Q: What does r²SCAN give for Y3Ga5O12 garnet?
A: The F_vib(50 K) is 68 meV atom⁻¹, the F_vib(100 K) is 67 meV atom⁻¹, the F_vib(200 K) is 59 meV atom⁻¹, the F_vib(298 K) is 44 meV atom⁻¹, the F_vib(600 K) is -38 meV atom⁻¹ and the F_vib(1000 K) is -202 meV atom⁻¹.

Q: What does r²SCAN give for Ti5Ga3 [P63/mcm]?
A: The F_vib(50 K) is 36 meV atom⁻¹, the F_vib(100 K) is 34 meV atom⁻¹, the F_vib(200 K) is 19 meV atom⁻¹, the F_vib(298 K) is -6 meV atom⁻¹, the F_vib(600 K) is -126 meV atom⁻¹ and the F_vib(1000 K) is -343 meV atom⁻¹.

Task: estimate the r²SCAN+U result for BiCoSeO6 [P-31c].
Answer: F_vib(50 K) 74 meV atom⁻¹, F_vib(100 K) 73 meV atom⁻¹, F_vib(200 K) 64 meV atom⁻¹, F_vib(298 K) 50 meV atom⁻¹, F_vib(600 K) -30 meV atom⁻¹ and F_vib(1000 K) -190 meV atom⁻¹

Q: What does r²SCAN give for Ba2CaWO6 [I4/m]?
A: The F_vib(50 K) is 55 meV atom⁻¹, the F_vib(100 K) is 52 meV atom⁻¹, the F_vib(200 K) is 38 meV atom⁻¹, the F_vib(298 K) is 15 meV atom⁻¹, the F_vib(600 K) is -92 meV atom⁻¹ and the F_vib(1000 K) is -290 meV atom⁻¹.

Task: estimate the r²SCAN result for CuInSiS4 [I-4].
Answer: F_vib(50 K) 44 meV atom⁻¹, F_vib(100 K) 41 meV atom⁻¹, F_vib(200 K) 25 meV atom⁻¹, F_vib(298 K) 0.0 meV atom⁻¹, F_vib(600 K) -118 meV atom⁻¹ and F_vib(1000 K) -331 meV atom⁻¹

Task: estimate the r²SCAN result for NaSrRhH6 [F-43m].
Answer: F_vib(50 K) 143 meV atom⁻¹, F_vib(100 K) 142 meV atom⁻¹, F_vib(200 K) 134 meV atom⁻¹, F_vib(298 K) 121 meV atom⁻¹, F_vib(600 K) 57 meV atom⁻¹ and F_vib(1000 K) -70 meV atom⁻¹

Task: estimate the r²SCAN+rVV10 result for HgCd2Te2Se [Cmc21].
Answer: F_vib(50 K) 16 meV atom⁻¹, F_vib(100 K) 7 meV atom⁻¹, F_vib(200 K) -27 meV atom⁻¹, F_vib(298 K) -72 meV atom⁻¹, F_vib(600 K) -254 meV atom⁻¹ and F_vib(1000 K) -556 meV atom⁻¹

Q: What does r²SCAN+U give for Mg2MnHfO6 [R3]?
A: The F_vib(50 K) is 73 meV atom⁻¹, the F_vib(100 K) is 72 meV atom⁻¹, the F_vib(200 K) is 66 meV atom⁻¹, the F_vib(298 K) is 53 meV atom⁻¹, the F_vib(600 K) is -22 meV atom⁻¹ and the F_vib(1000 K) is -175 meV atom⁻¹.

Q: What does r²SCAN give for CsSn [P-43n]?
A: The F_vib(50 K) is 9 meV atom⁻¹, the F_vib(100 K) is -4 meV atom⁻¹, the F_vib(200 K) is -46 meV atom⁻¹, the F_vib(298 K) is -100 meV atom⁻¹, the F_vib(600 K) is -310 meV atom⁻¹ and the F_vib(1000 K) is -649 meV atom⁻¹.

Task: estimate the r²SCAN+rVV10 result for CdI2-type PdTe2.
Answer: F_vib(50 K) 21 meV atom⁻¹, F_vib(100 K) 15 meV atom⁻¹, F_vib(200 K) -12 meV atom⁻¹, F_vib(298 K) -50 meV atom⁻¹, F_vib(600 K) -211 meV atom⁻¹ and F_vib(1000 K) -484 meV atom⁻¹

Q: What does r²SCAN+U give for double perovskite Ba2CoReO6?
A: The F_vib(50 K) is 53 meV atom⁻¹, the F_vib(100 K) is 50 meV atom⁻¹, the F_vib(200 K) is 38 meV atom⁻¹, the F_vib(298 K) is 17 meV atom⁻¹, the F_vib(600 K) is -86 meV atom⁻¹ and the F_vib(1000 K) is -280 meV atom⁻¹.

Q: What does r²SCAN give for CsZn2(BO3)Cl2 [R32]?
A: The F_vib(50 K) is 64 meV atom⁻¹, the F_vib(100 K) is 59 meV atom⁻¹, the F_vib(200 K) is 41 meV atom⁻¹, the F_vib(298 K) is 14 meV atom⁻¹, the F_vib(600 K) is -103 meV atom⁻¹ and the F_vib(1000 K) is -313 meV atom⁻¹.